Formula; Space group; System; Theory; Remark; Result; expt.
Co2MnGe; Fm-3m; (111) surface; r²SCAN; -; surface energy 2.38 J/m²; -
Ba8S7; No. 225; -; HSE06; -; net magnetic moment 0.00 μB per atom; -
CdIn2SiP4; No. 121; -; HSE06; -; formation energy -0.30 eV per atom; -
CsPaN2; No. 166; -; r2SCAN+rVV10; -; net magnetic moment 0.00 μB per atom; -
LaPdSe; No. 194; -; PBEsol; -; formation energy -1.28 eV per atom; -
Cs20Ag8BiAu2Ta9Te40; No. 22; -; r2SCAN+rVV10; -; net magnetic moment 0.00 μB per atom; -
Re3RuC2; No. 31; -; r²SCAN; -; bulk modulus 404 GPa; -
orthorhombic Fe3B; No. 62; -; r²SCAN; -; "shear modulus 107 GPa; Young's modulus 274 GPa"; Fe3B (amorphous): Young's modulus = 185 GPa (at magnetic saturation)
LiTa2O4N; No. 63; -; r²SCAN; -; net magnetic moment 0.00 μB per atom; -
NdTa2O5N; Pnma; -; HSE06; -; "density 8.70 g/cm³; energy above competing phases 53 meV/atom"; -
Ta2WS6(0001) surface; No. 193; -; PBEsol; -; work function 5.96 eV; -
Li2CdGeSe4; No. 31; -; r2SCAN+rVV10; -; net magnetic moment 0.00 μB per atom; -
Sc2Nb3Al2Si2(101) surface; No. 62; -; r²SCAN; on (101), C next to Nb and Sc, H to Al and Nb; energy of CH4's fragments side by side in r2SCAN -0.63 eV; -
TiWFe4BeSi(100) surface; No. 109; spin polarisation off; r²SCAN; -; surface energy 3.55 J/m²; -
BeGeB2N4(100) surface; No. 82; -; r²SCAN; -; surface energy 3.70 J/m²; -
Nb2ReAu; No. 129; -; r²SCAN; -; net magnetic moment 0.00 μB per atom; -
LiBa2ScSi2; No. 72; -; r2SCAN+rVV10; -; net magnetic moment 0.00 μB per atom; -
Mn2Fe3O2(102) surface; No. 139; -; r²SCAN; -; work function 4.21 eV; -
YFe2Si2; No. 139; -; r²SCAN; -; net magnetic moment 1.00 μB per atom; -
Y3Zr2PbSn2; No. 63; -; r²SCAN; -; "largest atomic moment 0.33 μB; magnetisation 0.00 T; size of the spin polarisation at Fermi level 0.00 %; lead of parallel spins over the best other order -6 meV per magnetic atom"; -
OsRh7Ge4; No. 6; -; r²SCAN; -; theoretical band gap 0.00 eV; -
Ta3VO; No. 8; -; r²SCAN; -; "density 13.90 g/cm³; energy above competing phases 95 meV/atom; cohesive energy 7.11 eV/atom; states at Fermi level 0.44 per eV per atom"; -
Ta7V7MoPoO40; No. 8; compare: mixture; BEEF-vdW against the same mixture relaxed again; -; energy in BEEF-vdW above the mixture of its competing phases 24 meV per atom; -
IrPd2Sb3; Pnma; -; r²SCAN; -; "shear modulus 40 GPa; Young's modulus 108 GPa"; -
GaSnSbO6; No. 102; -; r²SCAN; -; net magnetic moment 0.00 μB per atom; -
CsTa8Te12; No. 2; -; r2SCAN+rVV10; -; "shear modulus 18 GPa; Young's modulus 45 GPa"; -
Nb3Cl7; No. 64; -; G0W0 with spin-orbit coupling; -; theoretical band gap 1.84 eV; -
RhIrPt(001) surface; No. 129; -; r²SCAN; -; adsorption energy of whole H2O in r2SCAN -0.32 eV; -
Pt2SnGe2(10-10) surface; No. 194; -; learned potential, on a structure that it relaxed and DFT didn't; -; adsorption energy of CO by a learned potential, on a structure that it relaxed and DFT didn't -0.51 eV; -
CaCo2O4; P2/m; -; r2SCAN+rVV10; -; bulk modulus 169 GPa; -
FeNiB(001) surface; No. 5; -; RPBE; -; "adsorption energy of H by RPBE -0.28 eV; adsorption energy of OH by RPBE -0.39 eV; adsorption energy of H less that of OH by RPBE 0.11 eV"; -
TiNbO3(PO4); P1; -; r²SCAN; -; formation energy -2.84 eV per atom; -